{"formula": "Ir3Ge7", "sg": "Im-3m", "case": "(100) surface, ending in Ir (out of IrGe4) over half a plane of Ge, 4 Ge (out of IrGe4) and Ir4Ge4", "xc": "r²SCAN", "tensile surface stress averaged over directions [N/m]": 0.8}